DFT results

At the vdW-DF-cx level, a Zr-on-Ca substitution in infinite-layer CaCuO<sub>2</sub> (site fraction 1/8) shows a density of states within about 0.4 eV of the Fermi level of 0.160 states/eV per atom.
According to MGGAC, the (100) surface of ZrIrPtZn (I-4m2) (8.2 Å film) has a density of states within about 0.2 eV of the Fermi level of 0.604 states/eV per atom.
According to DFT (r2SCAN), a neutral Rh-on-Ga antisite (12-fold site) in Rh2Ga5 (P-1) (28-atom cell) has a density of states within about 0.4 eV of the Fermi level of 0.257 states/eV per atom.
At the MACE-MPA-0 (machine-learned potential) level, LaYPd<sub>2</sub>In<sub>4</sub> (Amm2, no. 38) shows a formation energy of -0.7 eV/atom.
According to BEEF-vdW, a Ta-on-Nb substitution in Hf<sub>2</sub>Nb<sub>2</sub>VC<sub>5</sub> (R-3m, no. 166) (site fraction 1/8) (remark: doubtful: the cells may differ in a second way, such as a distortion that only some of them made, so their differences needn't come from the stated change) has a density of states within about 0.4 eV of the Fermi level of 0.292 states/eV per atom.
According to hybrid DFT (HSE06), a Ga-on-Nb substitution in ferroelectric LN (R3c, no. 161) (site fraction 1/8) (remark: doubtful: it includes the strain energy of another functional's geometry) has a substitution energy of 8.4 eV.
According to DFT (r2SCAN), a neutral Ge-on-Si antisite in HfGeSiN<sub>4</sub> (I2<sub>1</sub>2<sub>1</sub>2<sub>1</sub>, no. 24) (28-atom cell, μ<sub>i</sub> = μ<sub>i</sub>(pure element)) has a formation energy of 2.7 eV.
According to DFT (r2SCAN), a Ba-on-K substitution in KICl<sub>2</sub> (potassium dichloroiodate(I)) (P6<sub>3</sub>/mmc, no. 194) (site fraction 1/8) has a lattice constant a of 4.945 Å, a lattice constant c of 15.83 Å, a mean distance from the doped site to its 6 nearest neighbours of 3.089 Å and a change in volume per atom of 0.678 %.
According to HISS, the (11-20) surface of NaSe (P63/mmc) (7.0 Å film) (remark: doubtful: it includes the strain energy of another functional's geometry) has a surface energy of 0.4 J/m2.
At the DFT (PBEsol) level, Mo<sub>4</sub>Rh<sub>8</sub>CoNi<sub>3</sub> (Cm, no. 8) shows a density of states within about 0.4 eV of the Fermi level of 0.872 states/eV per atom, a spin polarisation near the Fermi level of -0.91 %, a largest spin moment on one atom of 0.308 μB and an energy of mixing from MoRh2Co and MoRh2Ni in the Amm2 structure of 0.986 meV/atom.
According to sX-LDA, the (0 1 0) surface of Mg<sub>2</sub>Cd<sub>2</sub>S<sub>3</sub>Se (Cm, no. 8) (4.1 Å thin film) has an ionization energy of 7.0 eV.
According to SevenNet-l3i5 (machine-learned potential), Ta<sub>4</sub>Mo<sub>3</sub> (R-3m, no. 166) has a volume of 17 Å³/atom.
According to vdW-DF2, the (110) surface of WRhPt (I4mm) (5.8 Å film) (remark: doubtful: it includes the strain energy of another functional's geometry) has a surface energy of 1.9 J/m2.
According to r²SCAN+D3(BJ), Nb substituting for Hf in Hf4CuSi (P4/mcc) (1 in 16) has a density of states within about 0.4 eV of the Fermi level of 0.847 states/eV per atom.
At the r²SCAN+SOC level, Mn<sub>2</sub>Fe<sub>4</sub>Ga<sub>2</sub>C (P4/mmm, no. 123) shows a density of states within about 0.4 eV of the Fermi level of 0.557 states/eV per atom, a largest spin moment on one atom of 3.291 μB and a largest orbital moment on one atom, in size of 0.054 μB.
At the AM05 level, a C-on-B substitution in Zr<sub>2</sub>B (R-3m, no. 166) (site fraction 1/8) (remark: doubtful: it includes the strain energy of another functional's geometry) shows a substitution energy of 1.4 eV.
At the DFT (r2SCAN) level, the (010) surface of InGa3AlSb5 (Cm) (8.8 Å film) shows a surface energy of 0.5 J/m2.
At the GAM level, Mg<sub>2</sub>Cd<sub>2</sub>Zn<sub>4</sub>AsTe<sub>7</sub> (Cm, no. 8) (intermediate pair configuration) shows a calculated widest gap near the Fermi level of 1.251 eV and a calculated gap between filled and empty levels of 0.000 eV.
According to DFT (r2SCAN), the (100) surface of Cs2UO4 (I4/mmm) (8.7 Å film) has an electron affinity of 2.0 eV.
According to vdW-DF2, the (11-20) surface of YNi<sub>2</sub>CuGa<sub>4</sub> (R-3m, no. 166) (6.1 Å thin film) (remark: doubtful: it includes the strain energy of another functional's geometry) has a surface energy of 0.6 J/m2.
According to DFT (LDA), Sr2TiPd3As4 (P-4m2) has a density of states within about 0.4 eV of the Fermi level of 0.490 states/eV per atom.
According to WC, the (100) surface of MgPt5Ag2 (I4/mmm) (9.8 Å film) (remark: doubtful: it includes the strain energy of another functional's geometry) has a surface energy of 2.0 J/m2.
According to DFT (LDA), LaRhGa<sub>4</sub>Ge<sub>2</sub> (P4/mmm, no. 123) has a volume of 18 Å³/atom.
At the HSEsol level, a neutral vacancy on the Hf sublattice (14-fold site) in Hf<sub>3</sub>Mo<sub>2</sub>Pd (Cmmm, no. 65) (cell size N<sub>atoms</sub> = 24) shows a density of states within about 0.4 eV of the Fermi level of 0.665 states/eV per atom.
According to DFT (r2SCAN), the (0 0 1) surface of CrPd<sub>5</sub>Au<sub>6</sub> (Immm, no. 71) (6.0 Å thin film) (remark: not the ground state) has a net magnetic moment of 0.3 μB/atom.
At the vdW-DF level, the (1 0 0) surface of Sr<sub>2</sub>Mn<sub>3</sub>As<sub>2</sub>O<sub>2</sub> (I4/mmm, no. 139) (3.9 Å thin film) (remark: doubtful: it includes the strain energy of another functional's geometry) shows a surface energy of 1.0 J/m2.
According to DFT (r2SCAN), the (10-11) surface of ilmenite magnesium metatitanate (4.2 Å thin film) has a calculated band gap of 3.8 eV. When bulk MgTiO3 (R-3) is measured, the band gap is 3.7 eV (298 K).
According to hybrid DFT (HSE06), a Zr-on-Hf substitution (site 3 of 3) in Hf<sub>3</sub>NbMo<sub>2</sub>N<sub>6</sub> (R3, no. 146) (site fraction 1/12) has a substitution energy of -0.1 eV.
At the DFT (PBEsol) level, Pd5PtPb14 (I4mm) shows a density of states within about 0.4 eV of the Fermi level of 0.498 states/eV per atom.
According to DFT (r2SCAN), the (1 0 0) surface of Ti<sub>3</sub>AuAl<sub>2</sub> (Cmmm, no. 65) (5.8 Å thin film) has a work function of 4.0 eV.
At the r²SCAN+rVV10 level, a Mn-on-Cu substitution in CoAg<sub>2</sub>Cu (Pmm2, no. 25) (25% Mn doping) shows a largest spin moment on one atom of 4.120 μB.
At the DFT (PBEsol) level, a Sr-on-Mg substitution in Ba<sub>2</sub>MgIrO<sub>6</sub> (Fm-3m, no. 225) (site fraction 1/4) (remark: not the ground state; doubtful) shows a density of states within about 0.4 eV of the Fermi level of 0.635 states/eV per atom, a largest spin moment on one atom of 0.000 μB and a spin polarisation near the Fermi level of 8.51 %.